Simulation summary

With PBEsol ΔSCF on r2SCAN+rVV10 geometries, we obtain for a surface Ir atom (bonded to 9 Ir, and to 2 C of the adsorbate; 0.1 Å above the adsorbate-free surface's top heavy atom) beside intact adsorbed C2H2 on clean Ir(111) surface (coverage 0.98 × 10¹⁴ cm⁻²) a binding energy of the Ir 4f7/2 photoemission line (zero at the Fermi level, calibrated using one measured line) of 60.63 eV and an Ir 4f7/2 CLS relative to the substrate component of -0.17 eV.